First-principles data

Hf$_{6}$O (R-3, no. 148) was studied in r2SCAN meta-GGA, where its enthalpy of formation equals -0.87 eV/atom.